reconstructed bare m-HfO2 (001), with O swapped for 2 F at 11.4 nm⁻², recoil ejection of HfF4 from the surface, outward-normal kick to the whole HfF4 group incl. shared ligands, 2 Hf-O, 1 Hf-F and 4 F-Hf bonds to the surface, Hf 1.22 Å below the highest atom, 1.06 nm² cell, 0 K by r²SCAN molecular dynamics (remark: not checked against measurements; may be off, as the trajectory didn't conserve energy well; the threshold for a recoil of one of its atoms alone could be quite different) → threshold recoil energy Eth 18.6 eV, threshold recoil energy as a multiple of the removal energy without relaxation 1.39
reaction Al(iPr-amd)(C2H5)* → Al(iPr-amd)* + C2H5* on Al/Cu-terminated η2-CuAl(001) (axes b < c < a), iPr-amd: N,N'-diisopropylacetamidinate by rev-vdW-DF2 (remark: this method puts whole depositions too far uphill) → ΔE_rxn (species adsorbed separately) 0.62 eV
amorphous indium gallium zinc oxide with an atomic ratio of In:Ga:Zn = 4:1:1, O atom (bonded to 2 In, 1 Ga and 1 Zn; 3.72 Å from the defect) at an O vacancy holding two H (charge +2; as one H on metal and a hydroxyl; the missing O was bonded to 3 In and 1 Zn; nearest metals In at 2.1 Å, In at 2.3 Å, Zn at 2.3 Å, In at 2.6 Å and Ga at 3.3 Å) by LAK on r²SCAN geometries (remark: such values missed their lab check; a learned potential made the glass) → ¹⁷O C_Q 1.75 MHz
attack of OH⁻ on Si(C2H5)(CH3)2-OSiH3 (a cluster representing a silylated oxide or low-κ dielectric film) that breaks the Si–O bond in water, 3 extra explicit H2O, [etchant] = 1 M, associative pathway by ωB97M-V/SMD//B3LYP-D4 (remark: this method missed its lab check) → gas-phase electronic component of the free-energy barrier at 25 °C -61.9 kJ mol⁻¹, continuum solvation term of the activation Gibbs energy ΔG‡ at 25 °C 63.2 kJ mol⁻¹, zero-point component ΔE_ZPE of the Gibbs activation energy at 25 °C 11.3 kJ mol⁻¹, ΔH‡_thermal (25 °C, excl. ZPE) -3.0 kJ mol⁻¹, activation entropy term −TΔS‡ at 25 °C 60.5 kJ mol⁻¹
outward diffusion of H at the stepped Ir(211) surface, the most weakly bound atom of an adsorbed layer of 15.1 H atoms/nm² (11 per cell), with the others left on the surface, from its most stable site 2.15 to 4.3 Å deep to that up to 2.15 Å deep by rev-vdW-DF2 (remark: not checked against measurements; not the effective barrier, as the route passes a lower minimum that would trap the atom) → energy of the saddle point relative to the starting site, without zero-point energy 0.23 eV
gas-phase dissociative electron attachment e⁻ + VHEt3 → VEt3 + H⁻ by B2GP-PLYP-D3(BJ)//ωB97X-D3(BJ) (remark: not checked against measurements) → 0 K thermochemical limit for the reaction 1.75 eV
a free-standing (110) film of 6 cation layers cut from rutile (P42/mnm) GeO2, 2×1 cell, bare by r²SCAN+rVV10 (remark: not checked against measurements) → γ_surf (mean of both faces) 1.45 J/m^2, total energy minus that of the bulk rutile (P42/mnm) phase 270.5 meV per cation, absolute vacuum-level difference between the two surfaces 0.00 eV
zinc-blende gallium(III) phosphide, Ag_Ga center, M_tot = 2 μ_B at q = 0, M_tot = 1 μ_B at q = -1 by DD-r²SCAN (remark: the spin is unsure) → acceptor level (0/1-) above Ev 0.52 eV, acceptor level (0/1-) below Ec 1.83 eV
V_N–F complex near the Si3N4/polar GaN interface, GaN(0001)/a-Si3N4, Ga face, interface 1, distance 1.5 Å into a-Si3N4 by TASK (remark: one site in one model; the defect moves or rebonds away from this site; the same calculation in HSE06 missed its lab check) → energy of the +2/0 transition level relative to the valence-band edge of GaN 1.10 eV
diffusion of tungsten along the Σ3 (112)[1-10] symmetrical tilt grain boundary in body-centered cubic molybdenum by r2SCAN meta-GGA (remark: this method missed its lab check) → ΔE for moving the solute from its most stable bulk Mo site to the segregation site (negative = downhill) 0.01 eV
zinc-blende aluminum arsenide (F-43m), H_i–Va_As center, charge +2, C3v symmetry, local vibrational mode: the 3rd highest of 3, mostly of atoms other than the defect's H, in a phonon gap by RPBE at r²SCAN's lattice (remark: its lab check passed, but had no case like this) → harmonic mode frequency ω (64-site supercell, Brillouin zone sampled at one point) 272 cm⁻¹
aqueous cleavage of the Sn-O bond of Sn(OH)3-OGa(OH)2(H2O) (a cluster model of an oxide of In, Ga, Zn or Sn, such as IGZO or ITO) by oxalic acid, explicit solvation by 3 further H2O, 1 mol dm⁻³ etchant, mechanism in which the metal first coordinates the new ligand by ωB97M-V/C-PCM//B3LYP-D4 (remark: this method missed its lab check; includes the metal's uptake of water; the metal may hold too few waters; forms with a further bridge, which can be much lower, were left out) → ΔG(separated reactants → reactant complex) at 25 °C -86.9 kJ mol⁻¹, Gibbs free energy of the first transition state (Sn-O bond formation) relative to the separated reactants at 25 °C -64.7 kJ mol⁻¹, ΔG(INT1) at 25 °C relative to separated reactants (scissile bond intact, incoming non-water ligand coordinated to the metal) -102.5 kJ mol⁻¹, ΔG_TS2 relative to the free reactants (Sn-O bond forming, T = 25 °C) -71.8 kJ mol⁻¹, ΔG(IM2) relative to isolated reactants (bond unbroken, new metal-bound group other than H₂O, T = 25 °C) -143.4 kJ mol⁻¹, Gibbs energy ΔG of the post-reactive complex relative to the reactants at infinite separation (25 °C) -109.1 kJ mol⁻¹
alpha-arsenic tritelluride (C2/m), Ba_As center, at the 4i position with 3 Te nearest neighbours, average bond length 2.67 Å, with elemental reservoirs by HSE06 hybrid DFT (remark: a lower state may be missing; not checked against measurements) → energy of defect formation with the Fermi level at the gap centre -2.99 eV, favoured charge state with the Fermi energy at the middle of the band gap -1 e, formation energy in the -1 charge state with the Fermi level at the valence band maximum -2.63 eV
amorphous In-Ga oxide (In:Ga = 2:1), O atom (neighbours Ga at 1.80 Å (which has 4 O), Ga at 1.92 Å (5 O), In at 2.16 Å (6 O)), defect-free, quenched sample 5, 1 eV broadening, energy scale calibrated to ZnO's measured peak by r²SCAN with half a core hole (remark: not checked against measurements; a learned potential made the glass) → cross section at the 1st of 3 maxima in the O K-edge NEXAFS spectrum 1.05 Mb, O K-edge XANES peak height (absolute cross section, 2nd of 3 peaks) 1.06 Mb, photoabsorption cross-section σ at the 3rd of 3 O K-edge peaks 0.43 Mb
SiMe3Cl adsorbed on bare α-Al2O3(1-102), intact molecule, surface coverage 0.82 nm^-2 by ωB97M-V//r²SCAN+rVV10 (remark: not checked against measurements; at best metastable, as a reacted form is lower in r2SCAN+rVV10) → adsorption energy (negative if bound) -0.99 eV
Re at an Zr site in a-Zr41Si11N48, mean across local environments, one per site by r2SCAN meta-GGA (remark: a learned potential made the glass) → Bader partial charge of rhenium 1.16 e, volume of the Bader basin of Re 15.6 Å^3, magnetic moment of the rhenium atom, m(Re) 0 μ_B, d_min(Re–X), X = any neighbouring atom 1.98 Å
amorphous indium gallium zinc oxide with an atomic ratio of In:Ga:Zn = 2:3:1, Ga atom (bonded to 4 O at 1.81 to 1.86 Å), non-defective cell, melt-quench realization 5 by HSE06 on r²SCAN geometries (remark: such values missed their lab check; a learned potential made the glass) → ⁷¹Ga quadrupolar coupling constant C_Q 14.1 MHz
Al3Sc (scandium trialuminide) (Pm-3m), random substitution of aluminum by phosphorus, concentration 8% on the aluminum sublattice, 5.8 per 100 sites overall by DFT (PBEsol) → density of states at the Fermi level 0.36 states/(eV atom)
amorphous SiO2 with 4.1 F per nm², ligand transfer F* + Si(CH3)3(NMe2) → NMe2* + SiF(CH3)3, which hands NMe2 to a top Si atom (originally bonded to 3 O and 1 F), 1.45 nm² cell by rev-vdW-DF2//r²SCAN+rVV10 (remark: r2SCAN+rVV10 missed its lab check on barriers; a higher saddle may lie on the way; one patch of a glass that a learned potential made; the surface is metastable, as it has a lower form) → energy barrier from the adsorbed state 1.09 eV, energy of the transition state relative to the isolated reactants 0.64 eV, reverse activation barrier relative to the adsorbed products 1.07 eV, overall activation energy with desorption included, taken as the largest climb from any state to a later one 1.09 eV
antipolar orthorhombic HfO2 (Pbca) with 6.25 cat.% Y, 6.25 cat.% Gd and charge-compensating oxygen vacancies (3.12% of O sites), cell and ions relaxed to zero stress, single Hf28Y2Gd2O62 SQS cell by DFT-LDA (remark: not checked against measurements; 4f levels left out) → calculated electronic band gap (counting any defect levels) 4.00 eV
tetragonal (P42/nmc) ZrO2 co-doped with 6.25 at.% La and 6.25 at.% Ta (cation basis), lattice-matched to the polar phase's (001) plane under +2% biaxial strain, own minimum-energy orientation, cation disorder from a single Zr28La2Ta2O64 SQS by HSE06 on r²SCAN+rVV10 geometries (remark: not checked against measurements; the tetragonal cell is distorted, and is tetragonal only on average) → calculated electronic band gap (counting any defect levels) 5.54 eV
amorphous indium gallium zinc oxide with an atomic ratio of In:Ga:Zn = 5:1:3, Ga atom (bonded to 4 O; 2.84 Å from the defect) at interstitial H (charge +1; as a hydroxyl; nearest metals Ga at 2.3 Å, In at 2.5 Å, Ga at 2.8 Å, In at 2.9 Å and Zn at 3.0 Å) by HSE06 on r²SCAN geometries (remark: such values missed their lab check; a learned potential made the glass; includes a lasting rearrangement of the glass) → ⁷¹Ga quadrupolar coupling constant C_Q 17.9 MHz
gaseous Si5H12, name: neopentasilane by binary-encounter-Bethe (BEB) theory on Hartree-Fock orbitals with an ωB97M-V threshold (remark: this method missed its lab check) → σ_max (total electron-impact ionization) 21.4 Å²
cubic yttria (Ia-3), N_O–N_O center, charge +2, spin 1, about C2 symmetry, nucleus: O with 4 Y at 2.17 to 2.36 Å, 4.66 Å from the atom with the most spin, mean of 2 alike by HSE06 hybrid DFT → isotropic part of the ¹⁷O hyperfine tensor -1.10 MHz, ¹⁷O dipolar hyperfine coupling T (A∥ = a_iso + 2T) -0.40 MHz, electric quadrupole interaction constant eQV_zz/h of O-17 -0.78 MHz, η 0.65, integrated spin magnetization in the atom's Voronoi volume 0.005 electrons, p-projected spin magnetization within the atom's PAW sphere 0.004 electrons